First-principles data

r2SCAN+rVV10 gives NaZnAs (space group P4/nmm) (elements: metals) an energy of the cheapest swap of two unlike atoms of 2.00 eV.

r2SCAN+rVV10 gives Eu₄Te₃ (space group R3̄m) a bulk modulus of 30 GPa.

the study of a defect (r2SCAN, against HSE06's band edges) predicts that an aluminum substitutional on silicon (AlSi) in Cu₂CdSiTeSe₃ (space group Cm) has a defect's formation energy in mid-gap, under the growth that favours it of 0.28 eV.

r2SCAN predicts that CuAl₃O₆ (space group Pna2₁) has a shear modulus of 104 GPa and a Young's modulus of 268 GPa.

r2SCAN gives TiB2O5 (space group P21/c) a shear modulus of 127 GPa and a Young's modulus of 316 GPa.

r2SCAN predicts that a neutral platinum vacancy (VPt) in Li₈BaPt₄ (space group I4/mmm) has a change of the net moment by a vacancy of 0.00 μB.

G0W0 from r2SCAN (with r2SCAN's spin-orbit coupling added) gives Tl6Cd2Br3Cl7 (space group Cm) a calculated least direct gap by G0W0 with spin-orbit coupling of 3.97 eV and a calculated excess of the least direct gap over the band gap by G0W0 with spin-orbit coupling of 0.35 eV.

r2SCAN gives Mg₂TiO₄ (dimagnesium titanate) (space group P2/c) a volume of 10.7 Å³ per atom.

HSE06 predicts that Mg2HfSn3I14 (space group P1) has a formation energy of -0.85 eV per atom.

r2SCAN predicts that Pd₅PbBi (space group I4/mmm) has a shear modulus of 27 GPa and a Young's modulus of 76 GPa.

r2SCAN+rVV10 gives Mg₂WMo₅S₈ (space group P1) a formation energy of -0.96 eV per atom.

r2SCAN predicts that Mg₂Rh₂PtBi (space group P4/nmm) has a density of 9.72 g/cm³, an energy above competing phases of 150 meV/atom, a cohesive energy of 4.12 eV/atom and a states at Fermi level of 0.39 per eV per atom.

r2SCAN+U gives Cu₂VO₃ (space group Pccm) (remark: the magnetic order is undecided) a largest atomic moment of 0.79 μB, a magnetisation of 0.14 T and a lead of parallel spins over the best other order of 0.2 meV per magnetic atom.

r2SCAN gives MgSeO₄·3H₂O (space group P2₁3) a bulk modulus of 41 GPa.

RPBE gives the (0001) face of Hf₂₁TlGe₂C₁₄Sb₁₂ (space group R3̄) (slab: large) an adsorption energy of H by RPBE of 0.06 eV.

r2SCAN predicts that the (130) face of ErCo₃Si₂ (space group Imma) (spin-paired calculation) has a work function of 4.09 eV.

r2SCAN gives Ba₆Sr₂₁O₂₆ (space group I4mm) a formation energy of -2.83 eV per atom.

r2SCAN+rVV10 gives the (041) face of InTe₃ (space group Cmcm) a surface energy of 0.28 J/m².

HSEsol gives Li₄Sr₂LuAlSiN₆ (space group Cm) a volume of 12.2 Å³ per atom.

rev-vdW-DF2 gives Ge₃As₂Te₆ (space group P6₃mc) a volume of 27.6 Å³ per atom.

r2SCAN gives La₂OTe₂ (space group C2/m) a calculated band gap of 1.41 eV.

r2SCAN gives Li₇Ho₈CuO₁₆ (space group Pm) a formation energy of -3.14 eV per atom.

r2SCAN+rVV10 gives CsNdS₂ (space group R3̄m) a formation energy of -2.13 eV per atom.

r2SCAN predicts that Cs₃Y₂I₉ (space group P3̄m1) has a formation energy of -1.72 eV per atom.